First-principles data

cubic CoTaSi in #216, substitutional W impurity at the Ta site (WTa), 1 out of 8 by r2SCAN+SOC => ΔE<sub>sub</sub> 1.85 eV
orthorhombic Bi<sub>2</sub>Ba<sub>2</sub>O<sub>7</sub> in #74, substitutional Cs impurity at the Ba site (CsBa) (site 2 of 2), 1 out of 8 by PET-MAD-S 1.6 (machine-learned potential) => ΔE<sub>sub</sub> 5.00 eV
SrAg6As2 in P4/mmm, Cu substituting for Ag (site 1 of 3), 1 in 24 by DFT-PBEsol => ΔE<sub>sub</sub> 0.41 eV
Au8In3 in C2/m, Sn substituting for In (next to 11 Au and 1 In), 1 in 9 by r2SCAN+SOC (remark: doubtful: it includes the strain energy of another functional's geometry) => ΔE<sub>sub</sub> 0.61 eV
tetragonal Ga<sub>2</sub>ZnCuRh<sub>4</sub> in #123, substitutional In impurity at the Ga site (InGa) (site 2 of 2), 1 out of 8 by DFT-PBEsol => ΔE<sub>sub</sub> 0.94 eV
tetragonal Ga<sub>2</sub>AgAsSe<sub>2</sub> in #119, substitutional Zn impurity at the Ga site (ZnGa), 1 out of 10 by MACE-MPA-0 (machine-learned potential) => ΔE<sub>sub</sub> 0.27 eV
WMo4N5 in P-6m2, O substituting for N (site 3 of 3), 1 in 20 by DFT (r2SCAN) (remark: doubtful) => ΔE<sub>sub</sub> -0.55 eV
triclinic ReTaS<sub>4</sub> in #2, substitutional Cl impurity at the S site (ClS) (site 3 of 4), 1 out of 24 by r2SCAN+D3(BJ) => ΔE<sub>sub</sub> -0.38 eV
triclinic ordered PbSn<sub>2</sub>S<sub>0.5</sub>Se<sub>2.5</sub> in #1, substitutional I impurity at the Se site (ISe) (site 3 of 5), 1 out of 10 by AM05 (remark: doubtful: it includes the strain energy of another functional's geometry) => ΔE<sub>sub</sub> 0.78 eV
hexagonal molybdenum dinitride (MoN<sub>2</sub>) in #187, substitutional As impurity at the N site (AsN), 1 out of 36 by DFT (LDA) (remark: doubtful: it includes the strain energy of another functional's geometry) => ΔE<sub>sub</sub> 4.50 eV
hexagonal GaMg<sub>2</sub> in #189, substitutional Cd impurity at the Mg site (CdMg) (next to 6 Ga and 6 Mg), 1 out of 24 by r2SCAN-L => ΔE<sub>sub</sub> -0.04 eV
tetragonal Pt<sub>5</sub>CrP in #123, substitutional Co impurity at the Cr site (CoCr), 1 out of 4 by MACE-MPA-0 (machine-learned potential) => ΔE<sub>sub</sub> 0.69 eV